| crystal | space group | case | method | remark | result |
|---|---|---|---|---|---|
| K2MgC2O6 | R-3m | aluminum-on-carbon substitution (Al(C)), 1-in-8 replacement | r2SCAN | doubtful: the moment doesn't fit the electron count, so bands are partly filled on this k-mesh | total magnetic moment per cell 0.781 μ_B; maximum spin magnetic moment on a single atom 0.140 μ_B |
| ScGa2Al3N6 | P3m1 | neutral vacancy on the nitrogen sublattice (V(N)) (site 2 of 6), 36-atom supercell | PBEsol | - | total magnetic moment per cell 1 μ_B; maximum spin magnetic moment on a single atom 0.103 μ_B |
| LiFeAl2O6 | C2/m | ruthenium-on-iron substitution (Ru(Fe)), 1-in-5 replacement | PBEsol | not the ground state | total magnetic moment per cell 14.99 μ_B; maximum spin magnetic moment on a single atom 2.317 μ_B |
| NaMnBi | P4/nmm | neutral Mn interstitial, 24-atom cell | mBEEF | doubtful: the moment doesn't fit the electron count, so bands are partly filled on this k-mesh | total magnetic moment per cell 4.227 μ_B; maximum spin magnetic moment on a single atom 4.079 μ_B |
| V2O5 | Fdd2 | neutral O vacancy (site 3 of 3), 28-atom cell | PBEsol | - | total magnetic moment per cell 2 μ_B; maximum spin magnetic moment on a single atom 0.635 μ_B |
| Na2AgTlF6 | R3 | neutral Tl interstitial, 30-atom cell | r2SCAN | doubtful | total magnetic moment per cell 0.125 μ_B; maximum spin magnetic moment on a single atom 0.037 μ_B |
| chalcopyrite CuBS2 | - | cobalt-on-copper substitution (Co(Cu)), 1-in-8 replacement | r2SCAN | - | total magnetic moment per cell 2 μ_B; maximum spin magnetic moment on a single atom 1.734 μ_B |
| TiPdSi | Pnma | manganese-on-titanium substitution (Mn(Ti)), Mn doping level: 25% | optB86b-vdW | - | total magnetic moment per cell 3.066 μ_B; maximum spin magnetic moment on a single atom 3.216 μ_B |
| CuMoO4-III | - | hafnium-on-copper substitution (Hf(Cu)), 1-in-4 replacement | r2SCAN | not the ground state | total magnetic moment per cell 1 μ_B; maximum spin magnetic moment on a single atom 0.328 μ_B |
| MgV2O4 | I41/amd | niobium-on-vanadium substitution (Nb(V)), 1-in-8 replacement | HSE06 | - | total magnetic moment per cell 2 μ_B; maximum spin magnetic moment on a single atom 2.147 μ_B |
| wurtz-stannite Cu2ZnSiS4 | - | arsenic-on-sulfur substitution (As(S)) (site 1 of 3), 1-in-16 replacement | LDA | doubtful: the moment doesn't fit the electron count, so bands are partly filled on this k-mesh | total magnetic moment per cell 0.764 μ_B; maximum spin magnetic moment on a single atom 0.266 μ_B |
| Cu2Ti3O8 | C2/m | antimony-on-titanium substitution (Sb(Ti)) (site 1 of 2), 1-in-6 replacement | PBEsol | not the ground state | total magnetic moment per cell 3 μ_B; maximum spin magnetic moment on a single atom 0.495 μ_B |
| ordered TiCl1.5I1.5 | Amm2 | ruthenium-on-titanium substitution (Ru(Ti)), 1-in-8 replacement | LDA | doubtful | total magnetic moment per cell 0.474 μ_B; maximum spin magnetic moment on a single atom 0.103 μ_B |
| ordered AlP0.75As0.25 | P3m1 | silicon-on-arsenic substitution (Si(As)), 1-in-4 replacement | WC | doubtful: the moment doesn't fit the electron count, so bands are partly filled on this k-mesh | total magnetic moment per cell 0.556 μ_B; maximum spin magnetic moment on a single atom 0.203 μ_B |
| BaBr2 | P31m | neutral vacancy on the barium sublattice (V(Ba)) (site 2 of 2), 27-atom supercell | r2SCAN | - | total magnetic moment per cell 2 μ_B; maximum spin magnetic moment on a single atom 0.179 μ_B |
| SnGe3O8 | C2/m | Fe substituting for Ge (site 2 of 2), 1 in 9 | r²SCAN+rVV10 | - | total magnetic moment per cell 4 μ_B; maximum spin magnetic moment on a single atom 3.237 μ_B |
| InAl3As4 | I212121 | neutral As vacancy (next to 3 Al and 1 In), 32-atom cell | PBEsol | doubtful | total magnetic moment per cell 0.333 μ_B; maximum spin magnetic moment on a single atom 0.041 μ_B |
| VPd3 | Pm-3m | Co substituting for Pd, 1 in 24 | r²SCAN+rVV10 | - | total magnetic moment per cell 14.39 μ_B |
| cubic Hf3N4 | - | nickel-on-hafnium substitution (Ni(Hf)), 1-in-12 replacement | r²SCAN+rVV10 | doubtful: the moment doesn't fit the electron count, so bands are partly filled on this k-mesh | total magnetic moment per cell 1.217 μ_B; maximum spin magnetic moment on a single atom 1.016 μ_B |
| Ca2Ru3O8 | P1 | Ir substituting for Ru (site 2 of 3), 1 in 6 | LDA | doubtful: the moment doesn't fit the electron count, so bands are partly filled on this k-mesh | total magnetic moment per cell 0.768 μ_B; maximum spin magnetic moment on a single atom 0.858 μ_B |
| orthorhombic LaVO3 | - | arsenic-on-oxygen substitution (As(O)) (5-fold site), 1-in-24 replacement | HISS | not the ground state | total magnetic moment per cell 15 μ_B; maximum spin magnetic moment on a single atom 1.619 μ_B |
| alpha-SnS | Pnma | Rh substituting for Sn, 1 in 16 | BLYP | - | total magnetic moment per cell 1 μ_B; maximum spin magnetic moment on a single atom 0.471 μ_B |
| Sc3GaO6 | Cmc21 | neutral Ga vacancy, 40-atom cell | r²SCAN+D3(BJ) | - | total magnetic moment per cell 3 μ_B; maximum spin magnetic moment on a single atom 0.734 μ_B |
| MgCd6ZnSe8 | I-4m2 | arsenic-on-selenium substitution (As(Se)) (next to 3 Cd and 1 Mg), 1-in-16 replacement | mBEEF | doubtful | total magnetic moment per cell 1 μ_B; maximum spin magnetic moment on a single atom 0.283 μ_B |